Computed values

SrPdSn3 in I4mm, (112) surface plane, sites: 1
functional: RPA, on RPBE's structures
adsorption energy ΔE_ads of H at the random-phase approximation (RPA) level: 0.17 eV
adsorption energy ΔE_ads of S at the random-phase approximation (RPA) level: -1.11 eV
RPA adsorption energy difference ΔE_H* − ΔE_S*: 1.28 eV

Sr2CuO4 in I4/mmm
functional: r2SCAN meta-GGA
volume: 13 Å^3/atom

ZrNbSb in I4/mmm
functional: r2SCAN meta-GGA
E_f: -0.6 eV per atom

Cs4U3Mo3O20 in P1
functional: HSE06 hybrid DFT
theoretical direct band gap: 4.24 eV
theoretical band gap with SOC: 3.76 eV
mass density: 5.21 g/cm3
energy above the lowest-energy combination of other phases: -4 meV per atom

zinc-blende CdSe in F-43m, interstitial Cu
functional: the study of a defect (r²SCAN, against HSE06's band edges)
E_form (mid-gap Fermi level, growth conditions favoring the defect): 0.57 eV
formation energy of the interstitial with the Fermi level at midgap, referenced to the pure element: 0.57 eV

KTaO3 in Pm-3m
functional: r²SCANh
magnetic moment per atom: 0.0 μB per atom

TlNbF6 in R-3
functional: HSE06 hybrid DFT
theoretical energy gap: 5.3 eV

TiGeTe4 in Cmc21
functional: vdW-DF3-opt2
volume: 28 Å^3/atom

Mg2IrAg in P4/mmm
functional: r²SCAN+rVV10
modulus of rigidity (G): 48 GPa
Young's modulus E: 125 GPa

L12 Mn3Sb in Pm-3m, (111) surface
functional: r2SCAN meta-GGA
workfunction: 4.0 eV

scheelite-type CaZnF4, (001) surface plane
functional: r2SCAN meta-GGA
E_surf: 0.6 J/m²

GdNi3AlB in P6/mmm, (0001) surface plane
functional: r2SCAN meta-GGA
E_surf: 1.8 J/m²

La2BiTe in R-3m
functional: r²SCAN+rVV10
bulk modulus B: 57 GPa

Ba2ThO4 in Pbam
functional: r2SCAN meta-GGA
bulk modulus B: 93 GPa

GaMo4Te4Se4 in F-43m
functional: r²SCAN+rVV10
mass density: 6.99 g/cm3
energy above the lowest-energy combination of other phases: -19 meV per atom
energy of cohesion: 4.23 eV per atom

AgCdInS3 in C222_1
functional: an optimally tuned hybrid (PBE-based, with a spin-orbit correction)
theoretical smallest vertical gap minus fundamental gap at the optimally tuned hybrid level: 0.00 eV

TaV2C in Cmcm, (041) surface plane
functional: r²SCAN+rVV10
E_surf: 3.4 J/m²

orthorhombic ZnGeN2 in Pna2_1
functional: r²SCAN+rVV10
E_f: -0.4 eV per atom

Ca8Mn8ZrSi7O32 in Cm
functional: HSE06 hybrid DFT
E_f: -2.8 eV per atom

BiNiO(AsO4) in P-1
functional: r²SCAN+U
theoretical direct band gap: 3.62 eV

chalcopyrite BeSiP2
functional: HSE06 hybrid DFT
theoretical direct band gap: 1.85 eV
mass density: 2.48 g/cm3
energy above the lowest-energy combination of other phases: -148 meV per atom

Ba7U7O24 in P1
functional: r²SCAN+U
weight fraction released as O2 in the first step: 1.6 %

KHo2CuSe4 in Cmcm
functional: HSE06 hybrid DFT
remark: 4f levels left out
theoretical direct band gap: 1.92 eV
theoretical band gap with SOC: 1.64 eV

Zr4Si3Sb5 in P-4m2
functional: r2SCAN meta-GGA
elongation of the equilibrium morphology: 1
Wulff shape flatness: 1.33
fractional area of the dominant set of symmetry-equivalent faces on the Wulff polyhedron: 32.1 %
area-averaged γ of the equilibrium crystal shape (ECS): 1.06 J/m²
formation energy of a 5 nm nanoparticle: -0.441 eV per atom
sphericity of the equilibrium crystal shape: 0.93